Simulation summary

Compound	Space group	System	Functional	Calculated min. direct gap [eV]
HfTiS3Se	Cm	shear strain of +1.8% between the [001] and [010] directions	GW (G0W0@HSE06)	1.193